First-principles data

1. filled skutterudite Ru4CeP12: HSEsol average volume per atom 15 Å^3/atom
2. tetragonal gadolinium vanadium oxide (GdVO4) [I41/amd]: HSE heat of formation -3.1 eV atom⁻¹